{"compound": "orthorhombic Al₇P₃As₃Sb", "space_group": "Imm2", "system": "neutral v_Al (site 3 of 7), 28-atom simulation cell", "method": "HSE06", "calculated maximum gap around the Fermi energy [eV]": 1.084, "calculated energy of the lowest unoccupied state relative to the highest occupied state [eV]": 0.000}
{"compound": "rhombohedral Cd₅Hg₃S₄Se₄", "space_group": "R3m", "method": "B3LYP", "calculated maximum gap around the Fermi energy [eV]": 0.911, "calculated energy of the lowest unoccupied state relative to the highest occupied state [eV]": 0.911}